Calculated properties

C10H17NO6 [#4] / r2SCAN with spin–orbit coupling / spin splitting ΔEVB 0.00 meV / SOC-induced conduction-band spin splitting 0.00 meV
C5H6O3 [P21/c] / r2SCAN with spin–orbit coupling / spin splitting ΔEVB 0.00 meV / valence-band spin-splitting constant 0.00 eV Å / SOC-induced conduction-band spin splitting 0.00 meV / spin-splitting coefficient αCB 0.00 eV Å
(HCl)2(Br2) [#2] / r2SCAN with spin–orbit coupling / spin splitting ΔEVB 0.00 meV / valence-band spin-splitting constant 0.00 eV Å / SOC-induced conduction-band spin splitting 0.00 meV / spin-splitting coefficient αCB 0.00 eV Å
Ca3PbTe4 [#47] / r2SCAN with spin–orbit coupling / spin splitting ΔEVB 0.00 meV / valence-band spin-splitting constant 0.00 eV Å / SOC-induced conduction-band spin splitting 0.00 meV / spin-splitting coefficient αCB 0.00 eV Å
PbBi2Ta2O9 [#63] / r2SCAN with spin–orbit coupling / spin splitting ΔEVB 0.00 meV / valence-band spin-splitting constant 0.00 eV Å / SOC-induced conduction-band spin splitting 0.00 meV / spin-splitting coefficient αCB 0.00 eV Å
C16H12O5 [P-1] / r2SCAN with spin–orbit coupling / spin splitting ΔEVB 0.00 meV / valence-band spin-splitting constant 0.00 eV Å / SOC-induced conduction-band spin splitting 0.00 meV / spin-splitting coefficient αCB 0.00 eV Å
warwickite-type MgScO(BO3) / r2SCAN with spin–orbit coupling / spin splitting ΔEVB 0.00 meV / valence-band spin-splitting constant 0.00 eV Å / SOC-induced conduction-band spin splitting 0.00 meV / spin-splitting coefficient αCB 0.00 eV Å
SrAs2O4 [C2/m] / r2SCAN with spin–orbit coupling / spin splitting ΔEVB 0.00 meV / valence-band spin-splitting constant 0.00 eV Å / SOC-induced conduction-band spin splitting 0.00 meV / spin-splitting coefficient αCB 0.00 eV Å
C14H14BrNO [P-1] / r2SCAN with spin–orbit coupling / spin splitting ΔEVB 0.00 meV / valence-band spin-splitting constant 0.00 eV Å / SOC-induced conduction-band spin splitting 0.00 meV / spin-splitting coefficient αCB 0.00 eV Å
C3H3N7O3 [#2] / r2SCAN with spin–orbit coupling / spin splitting ΔEVB 0.00 meV / valence-band spin-splitting constant 0.00 eV Å / SOC-induced conduction-band spin splitting 0.00 meV / spin-splitting coefficient αCB 0.00 eV Å
YSF [C2/m] / r2SCAN with spin–orbit coupling / spin splitting ΔEVB 0.00 meV / valence-band spin-splitting constant 0.00 eV Å / SOC-induced conduction-band spin splitting 0.00 meV / spin-splitting coefficient αCB 0.00 eV Å
CuIn4AlSe8 [#111] / r2SCAN with spin–orbit coupling / spin splitting ΔEVB 0.00 meV / SOC-induced conduction-band spin splitting 0.00 meV / spin-splitting coefficient αCB 0.10 eV Å